With TASK on r2SCAN geometries, we obtain for 4H-SiC (P63mc) doped with oxygen to 1.3×10²¹ cm⁻³ (2.78% of the carbon sites) (uncharged dopants in a regular array, each on a quasi-cubic site next to 4 silicon atoms, r2SCAN lattice as before doping, mirror-only site symmetry, SOC ignored) (remark: not checked against measurements; another form is close in energy, and other methods may prefer it) a theoretical centre of gravity of the impurity band in the band gap above the top of the valence band of 1.32 eV, a theoretical E_bottom(in-gap impurity band) − E_V of 1.10 eV, a theoretical highest energy of the in-gap dopant band relative to the VB edge of 1.48 eV, a fractional occupancy f of the in-gap impurity band of 100 %, a weight of the in-gap impurity states on the O site of 18 % and a contribution from the neighbours of O to the impurity band in the band gap of 38 %.
Calculations on Fe_4 on hydroxylated m-HfO2(-111) (2.3 terminal and 2.3 bridging OH groups per nm²) (lowest-energy flat-lying configuration) with r2SCAN+rVV10 yield a minimum Fe-Fe interatomic distance in the cluster of 2.25 Å, a d_min to surface O of 1.98 Å, a total Bader charge of the cluster of 0.73 e, a net spin magnetization of the cluster by Hirshfeld partitioning of 12.4 Bohr magnetons and a cluster–support adhesion energy, E_adh (gas-phase cluster fixed in the adsorbed geometry as reference, positive for binding) of 4.54 eV.